Simulation summary

Formula & Case & Functional & Remark & Energy of the transition state relative to the gas-phase reactant [eV] \\
\hline
reaction Rh(EtCp)(chd)* → Rh(EtCp)* + chd* on Rh(211) precovered with 7.9 O per nm² & 1.78 nm² cell, chd: 1,3-cyclohexadiene & r2SCAN+rVV10//rev-vdW-DF2 & the same calculation in rev-vdW-DF2 missed its lab check on clean surfaces' barriers; the layer rearranges into a higher form than its reference, and a lower one may exist; the slab's lower magnetic state isn't used & -1.76 \\